rutile TiO2 (P42/mnm), +5.4% shear strain between [110] and [001]; DFT (PBEsol) (remark: doubtful: two programs disagree under PBEsol); lowest optical phonon at the zone centre (negative if imaginary): -104.7 cm⁻¹